Calculated properties

crystal  space group  functional  shear modulus [GPa]  Young's modulus [GPa]  Poisson ratio  density [g/cm³]  hydrostatic bulk modulus [GPa]  universal anisotropy index  experiment
Al3AgAs2Se2  P-4m2  DFT (r2SCAN)  27.2  71.8  0.32  4.33  66.2  0.45  -
Zr6Sb2N  C2/m  DFT (r2SCAN)  59.7  155  0.30  7.29  128  0.28  -
hexagonal K2SiF6  P63mc  DFT (r2SCAN)  15.9  40.5  0.28  2.95  30.3  0.03  K2SiF6 (cubic, Fm-3m): density 2.66 g/cm³
CaBiCr2O6  Pmn21  r²SCAN+U  87.7  228  0.30  6.73  189  0.10  -
ordered W0.25Mo0.75Se0.5S1.5  P-6m2  r²SCAN+rVV10  39.4  96.0  0.22  6.09  40.3  5.3  -
Zr5MgN6  C2/m  DFT (r2SCAN)  164  403  0.23  6.62  245  0.08  -
usovite-type Fe2CuCaBa2F14  -  r²SCAN+U  29.5  75.5  0.28  4.58  56.9  0.16  -
ZrLaBa2O6  C2/m  DFT (r2SCAN)  41.4  110  0.33  5.93  103  0.34  -
VSr5N5  Pbcm  DFT (r2SCAN)  42.6  109  0.28  4.66  82.4  0.06  -
CaGeSi  R3m  DFT (r2SCAN)  49.2  117  0.19  3.37  61.9  0.07  -
AgIrBa4  C2/c  DFT (r2SCAN)  6.3  16.4  0.31  5.47  13.3  4.5  -
Y3Ag2Zn4  C2/m  DFT (r2SCAN)  30.3  80.0  0.32  6.63  68.8  0.38  -
Ga2Y5Ge  I4/mcm  DFT (r2SCAN)  34.9  88.6  0.27  5.37  63.6  1.2  -
TaInS2  P-6m2  DFT (r2SCAN)  32.2  81.5  0.26  7.14  55.7  3.8  -
Cu3RhMg4  P4/mmm  DFT (r2SCAN)  33.9  90.0  0.33  5.40  87.6  5.7  -
Ag2MnAlSe4  I-4  r²SCAN+rVV10  9.6  27.4  0.42  5.19  58.5  1.1  -
Zn2Sn2As3P  C2  r²SCAN+rVV10  37.5  94.9  0.27  5.33  67.6  0.60  -
ZnPt6W  P4/mmm  DFT (r2SCAN)  99.1  264  0.33  19.6  259  0.35  -
ZrIn3Sc3Se8  R-3m  r²SCAN+rVV10  27.3  66.8  0.22  5.10  39.6  0.53  -
Sn3Bi2Te2S4  R-3m  r²SCAN+rVV10  22.9  57.5  0.26  6.32  37.9  1.1  -
Mg4Y3Ca  P4/mmm  DFT (r2SCAN)  25.9  63.8  0.23  2.94  39.5  2.0  -
MgCa4Sr  P4/mmm  DFT (r2SCAN)  10.3  26.1  0.26  1.82  18.5  1.8  -
Ga2Sc2La2O  I4/mmm  DFT (r2SCAN)  45.0  109  0.22  5.51  62.2  0.65  -
Ag3MgLa4  Pmmm  DFT (r2SCAN)  17.0  45.6  0.34  6.56  48.1  1.3  -